DFT results

Crystal & Space group & Case & Functional & Remark & Result \\
\hline
ScPd2Cu & - & (100) film, about 10 Å thick ({110} on the underlying tetragonal axes) & DFT (r2SCAN) & - & near-Fermi-level density of states (DOS, window half-width ≈ 0.2 eV) 0.421 states/eV per atom \\
AlB2-type VB2 & P6/mmm & (10-11) surface, 11.7 Å film & DFT-PBEsol & - & near-Fermi-level density of states (DOS, window half-width ≈ 0.2 eV) 0.354 states/eV per atom \\
(100)-oriented Co1 Ni1 P2 Sr1 surface & I-4m2 & 7.6 Å thin film & DFT-PBEsol & - & near-Fermi-level density of states (DOS, window half-width ≈ 0.2 eV) 0.563 states/eV per atom; maximum spin magnetic moment on a single atom 0.000 Bohr magnetons \\
Rh2Pd3 & - & (0001) film, about 11 Å thick ({111} on the underlying cubic axes), with Ru for the outermost Rh & HISS & - & near-Fermi-level density of states (DOS, window half-width ≈ 0.2 eV) 0.843 states/eV per atom \\
(110)-oriented Co2 Ga8 Mn1 surface & Cmmm & 19.2 Å thin film & DFT-PBEsol & - & near-Fermi-level density of states (DOS, window half-width ≈ 0.2 eV) 0.601 states/eV per atom; degree of spin polarisation around E_F -24.22 %; maximum spin magnetic moment on a single atom 1.623 Bohr magnetons \\
NdAlH6 & R-3m & - & hybrid DFT (HSE06) & - & near-Fermi-level density of states (DOS, window half-width ≈ 0.2 eV) 0.360 states/eV per atom; degree of spin polarisation around E_F 100 %; maximum spin magnetic moment on a single atom 2.958 Bohr magnetons \\
(110)-oriented Fe1 In1 Rh2 surface & Fm-3m & 8.7 Å thin film & hybrid DFT (HSE06) & - & near-Fermi-level density of states (DOS, window half-width ≈ 0.2 eV) 0.357 states/eV per atom; degree of spin polarisation around E_F -3.34 %; maximum spin magnetic moment on a single atom 3.711 Bohr magnetons \\
Rh1 Ru1 Ti1 Zn1 & - & (110) surface slab, approximately 9 Å thick, with Co on the outermost Rh sites & DFT-PBEsol & - & near-Fermi-level density of states (DOS, window half-width ≈ 0.2 eV) 0.809 states/eV per atom \\
(11-20)-oriented Ag1 Al1 Y1 surface & P-6m2 & 9.1 Å thin film & DFT (r2SCAN) & doubtful: the cells may differ in a second way, such as a distortion that only some of them made, so their differences needn't come from the stated change & near-Fermi-level density of states (DOS, window half-width ≈ 0.2 eV) 0.780 states/eV per atom \\
Al4 Co1 Cu1 Ru2 & - & (110) surface slab, approximately 8 Å thick, with Ni on the outermost Al sites & DFT-PBEsol & - & near-Fermi-level density of states (DOS, window half-width ≈ 0.2 eV) 1.192 states/eV per atom; degree of spin polarisation around E_F -21.17 %; maximum spin magnetic moment on a single atom 1.329 Bohr magnetons \\
(11-20)-oriented In2 Se1 surface & P-3m1 & 8.1 Å thin film & DFT (r2SCAN) & - & near-Fermi-level density of states (DOS, window half-width ≈ 0.2 eV) 0.059 states/eV per atom \\
(001)-oriented Cu2 Ge1 Pd6 surface & C2/m & 15.4 Å thin film & r2SCAN+SOC & - & near-Fermi-level density of states (DOS, window half-width ≈ 0.2 eV) 0.483 states/eV per atom \\
(110)-oriented C54 TiGe2 surface & - & 6.5 Å thin film & hybrid DFT (HSE06) & - & near-Fermi-level density of states (DOS, window half-width ≈ 0.2 eV) 0.384 states/eV per atom \\
(110)-oriented Al5 Ni1 Pt2 Ru2 surface & P4/mmm & 8.6 Å thin film & DFT-PBEsol & - & near-Fermi-level density of states (DOS, window half-width ≈ 0.2 eV) 0.533 states/eV per atom \\
Si4 Sr5 & - & (010) surface slab, ~7 Å thick & DFT-PBEsol & - & near-Fermi-level density of states (DOS, window half-width ≈ 0.2 eV) 0.646 states/eV per atom \\
C4 Ti2 V1 W1 & - & (11-20) surface slab, approximately 8 Å thick, with Hf on the outermost Ti sites & DFT (LDA) & - & near-Fermi-level density of states (DOS, window half-width ≈ 0.2 eV) 0.370 states/eV per atom \\
WRu3 & I4/mmm & - & AM05 & - & near-Fermi-level density of states (DOS, window half-width ≈ 0.2 eV) 0.865 states/eV per atom; avg. Fermi velocity v_F 4.850 10⁵ m/s \\
(100)-oriented Al1 Au1 Ca1 surface & P4/nmm & 10.7 Å thin film & DFT (r2SCAN) & - & near-Fermi-level density of states (DOS, window half-width ≈ 0.2 eV) 0.563 states/eV per atom \\
(010)-oriented Co1 Ge1 Zr1 surface & Pnma & 5.8 Å thin film & WC & - & near-Fermi-level density of states (DOS, window half-width ≈ 0.2 eV) 0.770 states/eV per atom \\
(10-10)-oriented Cu2 Mg3 Rh1 surface & P-3m1 & 3.8 Å thin film & BEEF-vdW & - & near-Fermi-level density of states (DOS, window half-width ≈ 0.2 eV) 0.526 states/eV per atom \\
Cu4 Ni1 Pd1 & P4/mmm & - & DFT-PBEsol & - & near-Fermi-level density of states (DOS, window half-width ≈ 0.2 eV) 0.482 states/eV per atom; polycrystalline shear modulus in the Voigt-Reuss-Hill approximation 53.68 GPa; VRH-averaged elastic modulus E 146.7 GPa; elastic constant C11 255.2 GPa; elastic constant C12 124.3 GPa; elastic constant C13 176.2 GPa \\
Au2Cu & - & (001) film, about 11 Å thick, with Pd for the outermost Au & HISS & - & near-Fermi-level density of states (DOS, window half-width ≈ 0.2 eV) 0.255 states/eV per atom \\
(100)-oriented Al2 Cu1 La1 Ni1 surface & P4/nmm & 4.2 Å thin film & DFT (r2SCAN) & doubtful & near-Fermi-level density of states (DOS, window half-width ≈ 0.2 eV) 0.769 states/eV per atom \\
TiTaPtAl3 & Amm2 & (110) surface, 8.2 Å film & TASK & - & near-Fermi-level density of states (DOS, window half-width ≈ 0.2 eV) 0.508 states/eV per atom \\